First-principles data

Y₄CAsSe₂ in P2/m, No. 10 by r2SCAN meta-GGA -> free-carrier plasma frequency 3.57 eV, root-mean-square Fermi velocity 6.81 ×10⁵ m/s, bulk resistivity × electron mean free path 26.9 ×10⁻¹⁶ Ω m², smallest intraband plasma frequency 3.28 eV, largest principal plasma frequency 3.77 eV, product of bulk resistivity and mean free path (ρ_0λ) along the optimal axis 25.3 ×10⁻¹⁶ Ω m²
Mg₈CuAu₂ in C2/m, No. 12 by r2SCAN meta-GGA -> C46 3.3 GPa
Zr₂Cu₅Zn₁₂ in R-3m, No. 166 by r2SCAN meta-GGA -> R(450 nm) 41 %, R(550 nm) 53 %, R(633 nm) 59 %, R(650 nm) 61 %
Sc₈C₃O₃N in R-3m, No. 166 by r2SCAN meta-GGA -> modulus of rigidity (G) 118 GPa, E 284 GPa, Poisson's ratio 0.21, crystallographic density D_x 3.99 g/cc, bulk modulus under hydrostatic loading 160 GPa, universal anisotropy factor A_U 0.09